crystal & space group & system & functional & result \\
\hline
tetragonal LiNi$_{4}$Cd$_{8}$ & I4/mmm, no. 139 & partner: Mg(0001), face: (1 0 0) & a learned potential, on a structure that it relaxed and DFT didn't & W$_{ad}$ on Mg(0001) (MLIP energies and geometry, not DFT-relaxed) 1.94 J/m2 \\
cubic Sc$_{3}$MgN & Pm$\bar{3}$m, no. 221 & partner: Mg(0001), face: (1 0 0) & a learned potential, on a structure that it relaxed and DFT didn't & W$_{ad}$ on Mg(0001) (MLIP energies and geometry, not DFT-relaxed) 1.38 J/m2; wetting ratio with Mg(0001) from a machine-learned potential (structure relaxed with that potential, not with DFT) 1.07 \\